{"compound": "SiO2", "system": "recoiling O atom, α-quartz structure, bonded to 2 Si, 180-atom cell at 0 K, kicked about 3° off [11-20], 22° from pointing at a bonded neighbour, on a line that passes 0.3 Å from the O atom 4.9 Å ahead, one trajectory after a recoil of 42.8 eV", "method": "r²SCAN molecular dynamics", "number of vacant O sites left": 1, "number of vacant Si sites left": 0.00, "number of atoms left out of place (interstitial, shifted or on another element's site)": 2, "number of atoms that took a like atom's site": 0.00, "final distance of the struck atom from its site [Å]": 4.9}